Computed values

O at an interstitial site in amorphous In-Ga-Zn oxide (In:Ga:Zn = 1:1:2 at. ratio) (at a site where it rests at charge 0 as a peroxide ion, with O bonded to Zn at 1.96 Å, In at 2.16 Å, and O bonded to Zn at 2.00 Å, Zn at 2.25 Å, Fermi level at the conduction band minimum, against ½O2) was studied in HSE06 (relaxed in HSE06) (remark: a learned potential made the glass; not checked against measurements, and a related check on crystals missed; one site in one model), where its ΔEf (charge 0) equals 0.88 eV, its ΔEf (charge -1) equals 0.49 eV and its ΔEf (charge -2) equals -0.82 eV. Within optB88-vdW//rev-vdW-DF2, the adsorption system SiHOC(CF₃)(CHC(CF₃)(O)) on iridium (211) (remark: the same calculation in rev-vdW-DF2 missed its lab check) is found to have a formation energy referenced to gas-phase H₂O, CH₄, SiH₄, HF and H₂ of 5.24 eV. O at an interstitial site in amorphous In-Ga-Zn oxide (In:Ga:Zn = 3:1:1 at. ratio) (at a site where it rests at charge 0 as a peroxide ion, with O bonded to In at 2.26 Å, In at 2.29 Å, In at 2.31 Å, and O bonded to In at 2.27 Å, In at 2.28 Å, Fermi level at the conduction band minimum, against ½O2) was studied in HSE06 (relaxed in HSE06) (remark: a learned potential made the glass; not checked against measurements, and a related check on crystals missed; one site in one model), where its ΔEf (charge 0) equals 0.51 eV, its ΔEf (charge -1) equals 0.49 eV and its ΔEf (charge -2) equals 0.11 eV. Within HSE06 (relaxed in HSE06), substitutional Cl at the O site in a-InGaZnO with In:Ga:Zn = 1:3:2 (in place of an O atom that was bonded to Ga at 1.82 and 1.88 Å and Zn at 1.94 Å, Fermi level at the bottom of the conduction band, with 1/2 Cl₂ and 1/2 O₂ as references) (remark: a learned potential made the glass; not checked against measurements; one site in one model; the ion has left its site, so it's more like an interstitial near a neutral vacancy) is found to have a ΔEf (charge -1) of 2.91 eV. Within HSE06, a Si vacancy near the interface of SiO2 on Si(001) under 1.5% biaxial compression (Si region, 2.1 Å from interface no. 1, 4 Si in the site's first coordination shell, εF at the Si valence band top, atoms exchanged with elemental Si) (remark: one site in one model; not converged with the cell's size; not checked against measurements) is found to have a ΔEf, charge state +2 of 1.90 eV. a Ge vacancy (V_Ge) near the interface of a coherent Si₀.₇₅Ge₀.₂₅ film on Si(001) (0.7 Å into the Si0.75Ge0.25 from interface 1, at a site bonded to 4 Si, Fermi level at the VBM of Si0.75Ge0.25, against Ge) was studied in r2SCAN (remark: one site in one model; the defect moves or rebonds away from this site; not checked against measurements), where its ΔEf, charge state -1 equals 3.69 eV. Within HSE06 (relaxed in HSE06), substitutional Cl at the O site in a-InGaZnO with In:Ga:Zn = 2:1:1 (EF = EC, μ = ½E(Cl₂) and ½E(O₂), site with original d(O–Ga) = 1.84 Å, d(O–Zn) = 1.86 Å, d(O–In) = 2.14 Å) (remark: a learned potential made the glass; not checked against measurements; one site in one model) is found to have a ΔEf (charge -1) of 2.59 eV. Within optB88-vdW//rev-vdW-DF2, Mo(C₂H₄)F₅ adsorbed on the Mo (110) facet (remark: the same calculation in rev-vdW-DF2 missed its lab check; some starts fell apart, so it may be short-lived) is found to have a formation energy ΔEf with respect to solid molybdenum and gaseous CH₄, HF and H₂ of -3.12 eV. adsorbed cyclo[CCCHCHCHCH] on the Al-terminated RuAl(100) surface was studied in rev-vdW-DF2 (remark: this method missed its lab check), where its formation energy referenced to gas-phase CH₄ and H₂ equals 6.62 eV. F on O's site in amorphous In-Zn oxide (In:Zn = 1:3) (at an O site originally bonded to Zn at 1.98 Å, Zn at 2.03 Å, Zn at 2.04 Å, In at 2.06 Å, Fermi level at the conduction band minimum, against ½F2 and ½O2) was studied in HSE06 (remark: a learned potential made the glass; not checked against measurements; one site in one model), where its ΔEf (charge +1) equals -1.55 eV. Within r2SCAN+rVV10//rev-vdW-DF2, SiF₂N(CH₃)₂ on Ni-terminated δ-Ni₂Si(100), axes b < a < c (remark: the same calculation in rev-vdW-DF2 missed its lab check) is found to have a formation energy referenced to gas-phase CH₄, NH₃, SiH₄, HF and H₂ of -3.16 eV. CH₂ adsorbed on the Pt (111) facet was studied in rev-vdW-DF2 (remark: this method missed its lab check), where its formation energy referenced to gas-phase CH₄ and H₂ equals 0.74 eV. Within r2SCAN, one Cl atom replacing one O atom in amorphous In-Zn oxide (In:Zn atomic ratio 1:5) (O site, host d(O–Zn) = 1.96, 1.98, 2.00 Å and d(O–In) = 2.23 Å, EF = E_CBM, μ = ½E(Cl₂) and ½E(O₂)) (remark: a learned potential made the glass; not checked against measurements; one site in one model) is found to have a ΔEf (charge +1) of 1.16 eV. Within rev-vdW-DF2, Mo(HI)NI₃ on Mo/N-terminated β-Mo₂N(001) (remark: this method missed its lab check; a bond is so stretched that an adsorbate may be little more than its pieces; close to its periodic image, so may depend on the cell's size; some starts fell apart, so it may be short-lived) is found to have a formation energy ΔEf with respect to solid molybdenum and gaseous HI, NH₃ and H₂ of -5.65 eV. Within rev-vdW-DF2, NH/Al₃Ta(110) (Al-terminated) (remark: this method missed its lab check) is found to have a formation energy referenced to gas-phase NH₃ and H₂ of -0.91 eV. F at an interstitial site in amorphous In-Ga oxide (In:Ga = 2:1 at. ratio) (site where it relaxes to a fluoride ion in the -1 charge state, d(F–Ga) = 2.04 Å, d(F–In) = 2.41, 2.49 Å, EF = EC, μ_F = ½E(F₂)) was studied in DD-PBE0 (remark: a learned potential made the glass; not checked against measurements; one site in one model), where its ΔEf (charge -1) equals -3.22 eV. RuCl₂(CO)₂ adsorbed on the Ru (0001) facet was studied in optB88-vdW//rev-vdW-DF2 (remark: the same calculation in rev-vdW-DF2 missed its lab check), where its formation energy E_f with respect to solid ruthenium and gaseous CH₄, H₂O, HCl and H₂ equals -0.42 eV. Within HSE06 (relaxed in HSE06), substitutional N at the O site in a-InGaZnO with In:Ga:Zn = 3:1:2 (oxygen position formerly bound to four indium atoms at 2.10, 2.18, 2.21 and 2.27 Å, Fermi level at the bottom of the conduction band, relative to half a molecule each of N₂ and O₂) (remark: a learned potential made the glass; not checked against measurements, and a related check on crystals missed; one site in one model; includes a lasting rearrangement of the glass) is found to have a ΔEf (charge +1) of 5.33 eV. Within r2SCAN+rVV10//rev-vdW-DF2, TaF₂_ad on N-term. ε-TaN(101̄1) (remark: the same calculation in rev-vdW-DF2 missed its lab check) is found to have a formation energy referenced to solid Ta and gas-phase HF and H₂ of -3.94 eV. Within rev-vdW-DF2, CH3C adsorbed on Si-terminated NbSi2(10-12) (remark: this method missed its lab check) is found to have a formation energy referenced to gas-phase CH₄ and H₂ of 1.33 eV. Within optB88-vdW//rev-vdW-DF2, Ti(CH3)CpCl2 adsorbed on Al-terminated Al3Ti(110) (remark: the same calculation in rev-vdW-DF2 missed its lab check) is found to have a formation energy ΔEf with respect to solid titanium and gaseous CH₄, HCl and H₂ of 1.70 eV. F on O's site in amorphous InGaZnO4 (cooled at 270 K/ps) (at an O site originally bonded to Ga at 1.88 Å, In at 2.08 Å, Zn at 2.28 Å, In at 2.36 Å, Fermi level at the conduction band minimum, against ½F2 and ½O2) was studied in r2SCAN (remark: a learned potential made the glass; not checked against measurements; one site in one model), where its ΔEf (charge +1) equals -0.98 eV. CH3CCH3 adsorbed on Si-terminated C54-TiSi2(111) was studied in optB88-vdW//rev-vdW-DF2 (remark: the same calculation in rev-vdW-DF2 missed its lab check), where its formation energy referenced to gas-phase CH₄ and H₂ equals 2.26 eV. Within optB88-vdW//rev-vdW-DF2, c-CH(O)CHCHCHCH/Co(0001) (remark: the same calculation in rev-vdW-DF2 missed its lab check) is found to have an E_form (ref. H₂O(g), CH₄(g), H₂(g)) of 5.13 eV. CH3NHCH2CH2 adsorbed on Ni/Si-terminated NiSi(111) was studied in RPBE//rev-vdW-DF2 (remark: the same calculation in rev-vdW-DF2 missed its lab check), where its E_form (ref. CH₄(g), NH₃(g), H₂(g)) equals 2.50 eV. Within HSE06, oxygen vacancy near the a-Al₂O₃/a-In₃GaZn₂O₈ interface (distance to interface 1 = 3.2 Å, in a-Al₂O₃, Al coordination number 3, EF − E_VBM(a-In₃GaZn₂O₈) = 0, μ from the O₂ molecule) (remark: one site in one model; not checked against measurements) is found to have a ΔEf, charge state +1 of 2.87 eV and a ΔEf, charge state 0 of 5.55 eV. Within r2SCAN+rVV10//rev-vdW-DF2, SiCH3 adsorbed on Si-terminated ZrSi2(021) (axes c < a < b) (remark: the same calculation in rev-vdW-DF2 missed its lab check) is found to have an E_form (ref. CH₄(g), SiH₄(g), H₂(g)) of -0.62 eV. Within HISS, H_i near the SiO₂/Si-strained Si₀.₅Ge₀.₅(001) interface (5.6 Å into the amorphous SiO2 from interface 1, bonded to 1 O at charge +1, bonded to 1 Si at charge -1, Fermi level at the VBM of Si0.5Ge0.5, against H2 molecules) (remark: one site in one model; not checked against measurements) is found to have a ΔEf, charge state +1 of 1.28 eV and a ΔEf, charge state 0 of 2.44 eV. one N atom replacing one O atom in amorphous Ga-Zn oxide (Ga:Zn atomic ratio 1:1) (oxygen position formerly bound to gallium (1.80 Å) and zinc (1.85, 1.96 Å), electron chemical potential at the CBM, atomic references ½N₂ and ½O₂) was studied in HSE06 (relaxed in HSE06) (remark: a learned potential made the glass; not checked against measurements, and a related check on crystals missed; one site in one model), where its ΔEf (charge +1) equals 6.12 eV, its ΔEf (charge 0) equals 4.63 eV and its ΔEf (charge -1) equals 3.58 eV. O at an interstitial site in amorphous In-Ga-Zn oxide (In:Ga:Zn = 2:1:3 at. ratio) (at a site where it rests at charge 0 as a peroxide ion, with O bonded to In at 2.09 Å, In at 2.19 Å, and O bonded to In at 2.20 Å, Zn at 2.24 Å, Fermi level at the conduction band minimum, against ½O2) was studied in DD-PBE0 (remark: a learned potential made the glass; not checked against measurements, and a related check on crystals missed; a single hole may be bound too weakly; one site in one model), where its ΔEf (charge -1) equals -0.16 eV. an interface-adjacent O vacancy for o-Hf₀.₅Zr₀.₅O₂(100) on a-SiO₂ (5.7 Å into the orthorhombic Hf0.5Zr0.5O2 from interface 2, at a site bonded to 2 Hf + 1 Zr, Fermi level at the VBM of orthorhombic Hf0.5Zr0.5O2, against O2 molecules) was studied in r2SCAN (remark: one site in one model; not checked against measurements), where its ΔEf, charge state 0 equals 6.67 eV, its ΔEf, charge state -1 equals 10.87 eV and its ΔEf, charge state -2 equals 15.01 eV. oxygen vacancy near the a-Al₂O₃/a-InGa₃Zn₂O₈ interface (site with 1 Al, 1 Ga and 1 Zn neighbors in amorphous InGa₃Zn₂O₈, 0.3 Å away from interface 1, electron chemical potential at the a-InGa₃Zn₂O₈ VBM, with respect to O₂ molecules) was studied in r2SCAN (remark: one site in one model; not checked against measurements), where its ΔEf, charge state 0 equals 3.45 eV.